Computed values

## reaction MoH2Cp2* → MoH2(cyclo[CCHCHCHCH])(Cp)* + H* on Si-terminated tetragonal MoSi2(112) precovered with 4.8 CH3 per nm², 1.65 nm² cell
rev-vdW-DF2 results
remark: this method missed its lab check on clean surfaces' barriers; it binds differently on the clean surface
energy of the transition state less that on the clean surface, both relative to the gas: 1.16 eV

## amorphous In-Zn-O with In:Zn = 1:3, O atom (bonded to 4 Zn; 3.49 Å from the defect) at interstitial H (charge +1; as a hydroxyl; nearest metals Zn at 2.3 Å, Zn at 2.4 Å, Zn at 2.5 Å, Zn at 2.8 Å and In at 3.3 Å)
HSE06 on r²SCAN geometries results
remark: such values missed their lab check; a learned potential made the glass; includes a lasting rearrangement of the glass
quadrupole coupling C_Q of ¹⁷O: 2.00 MHz

## InGaZnO$_4$ in the amorphous phase, Ga atom (bonded to 4 O; 2.90 Å from the defect) at an O vacancy with one H 2.7 Å away (charge -1; as H on metal; the missing O was bonded to 1 In and 2 Zn; the metals nearest to the vacant site are Zn at 1.2 Å, Zn at 1.8 Å, In at 2.3 Å, Ga at 2.9 Å and Ga at 2.9 Å)
LAK on r²SCAN geometries results
remark: such values missed their lab check; a learned potential made the glass; metals trap two of the electrons, and in HSE06 such forms are almost never as stable as charge +1
quadrupole coupling C_Q of ⁷¹Ga: 13.8 MHz

## ordered Hf$_{0.5}$Zr$_{0.5}$O$_2$ (Pc, no. 7), pair made of a Zr vacancy defect and Ta on the Hf site, an ordered alloy, in its lowest form at each charge
HSE06 hybrid DFT results
remark: not checked against measurements
relaxation volume (charge -1, Fermi level at the valence band top): 1.2 Å³
relaxation volume (charge -1, Fermi level at the conduction band bottom): -0.5 Å³
slope of the formation energy with tensile biaxial strain in the (001) plane (charge -1, Fermi level at the valence band top): 100 meV/%
slope of the formation energy with tensile strain under uniaxial stress along [100] (charge -1, Fermi level at the valence band top): 79 meV/%

## shorted capacitor of tetragonal (P4mm) BaTiO3 (001) on SrO-ended SrRuO3(001) and under TiN(001), 17 cation planes thick, ending in TiO2, cubic perovskite SrRuO3 and rock-salt TiN strained to fit the film, abrupt single-domain model, polarized away from the top interface, reached by spontaneous reversal from the opposite polarity
r²SCAN+rVV10 results
remark: not checked against measurements
mean out-of-plane polar cation-anion offset in the bulk: 0.14 Å

## WO on Si-terminated tetragonal WSi$_2$(112) with 12.1 preadsorbed O atoms per nm², 1.24 nm² cell
RPBE//rev-vdW-DF2 results
remark: the same calculation in rev-vdW-DF2 missed its lab check on clean surfaces; the surface itself rearranges; the layer rearranges into a higher form than its reference, and a lower one may exist; may include a further rebuilding of the surface
formation energy (against W(s), H2O(g) and H2(g)): 2.16 eV
change in adsorption energy from the clean surface (positive if weaker): 2.61 eV

## gaseous W(C2Me2)(CO)5, name: (2-butyne)pentacarbonyltungsten
G0W0@ωB97X-D3(BJ)//ωB97X-D3(BJ) results
remark: not checked against measurements
binding energy of occupied level 1 (counted from the highest, with levels of like energy grouped): 7.1 eV
binding energy of occupied level 2 (counted from the highest, with levels of like energy grouped): 8.0 eV
binding energy of occupied level 3 (counted from the highest, with levels of like energy grouped): 10.4 eV
binding energy of occupied level 4 (counted from the highest, with levels of like energy grouped): 10.6 eV
binding energy of occupied level 5 (counted from the highest, with levels of like energy grouped): 13.8 eV
binding energy of occupied level 6 (counted from the highest, with levels of like energy grouped): 14.3 eV

## W (Pm$\bar{3}$n, no. 223), A15 structure, in tension along [100], other stresses relaxed
r2SCAN meta-GGA results
transverse strain (perpendicular to the load and to [010], at 1% tensile strain): -0.2 %
transverse strain (perpendicular to the load and to [010], at 2.5% tensile strain): -0.5 %
transverse strain (perpendicular to the load and to [010], at 5% tensile strain): -0.9 %
transverse strain (perpendicular to the load and to [010], at 7.5% tensile strain): -1.4 %
transverse strain (perpendicular to the load and to [010], at 10% tensile strain): -1.8 %
transverse strain (perpendicular to the load and to [010], at 12.5% tensile strain): -2.4 %